Calculated properties

DFT-r2SCAN gives zinc gallium sulfide (P-42m, tetragonal) a volume of 20.7 Å³ per atom.
DFT-PBEsol gives CeLaPt8 (P4/nmm, tetragonal) ((2,2) superlattice) a volume of 18.3 Å³ per atom.